DFT results

MnLi₂S₂ (space group P3̄m1, no. 164) by DFT-r2SCAN → largest local moment 4.44 μ_B, saturation magnetisation μ_0M_s 0.00 T, energetic preference for ferromagnetism over the lowest-lying alternative ordering -6 meV per magnetic atom
Eu3PbN (space group Pm-3m) by r2SCAN+rVV10 → largest local moment 6.54 μ_B, saturation magnetisation μ_0M_s 1.85 T, absolute spin polarisation at the Fermi level 95 %, energetic preference for ferromagnetism over the lowest-lying alternative ordering 7 meV per magnetic atom
Ga₂MnRbO₅ (space group Ama2, no. 40) by r2SCAN+U → largest local moment 3.33 μ_B, saturation magnetisation μ_0M_s 0.00 T, energetic preference for ferromagnetism over the lowest-lying alternative ordering -31 meV per magnetic atom
CoMnTi₂ (space group Fm3̄m, no. 225) by DFT-r2SCAN → largest local moment 0.81 μ_B, saturation magnetisation μ_0M_s 0.00 T, absolute spin polarisation at the Fermi level 0.0 %, energetic preference for ferromagnetism over the lowest-lying alternative ordering -21 meV per magnetic atom